Simulation summary

r²SCAN shifted to the HSE06 gap predicts that ZnCaCl₄ (#88) has a refractive index at 589 nm (E ⊥ c) of 1.82 and a refractive index for 589 nm light polarised parallel to the c-axis of 1.79.
r²SCAN+rVV10 shifted to the HSE06 gap gives C6H5NO4S (P21/c) an index of refraction at 33° to the a-axis for a wavelength of 589 nm of 1.77, an index of refraction along b at a wavelength of 589 nm of 1.99 and a n (λ = 589 nm, E at 28° to c) of 2.04.
r²SCAN shifted to the HSE06 gap predicts that PtPdBa₂O₆ (#164) has a refractive index at 589 nm (E ⊥ c) of 2.30 and a refractive index for 589 nm light polarised parallel to the c-axis of 2.61.
r²SCAN shifted to the HSE06 gap gives phosphorus pentoxide (#92) a refractive index at 589 nm (E ⊥ c) of 1.69 and a refractive index for 589 nm light polarised parallel to the c-axis of 1.68. In the lab, P2O5 (M form, R3c) shows a refractive index of 1.471 (single crystal, at 589 nm, along c). In the lab, P2O5 (S form) shows a refractive index of 1.599 (single crystal, at 589 nm, in the basal plane).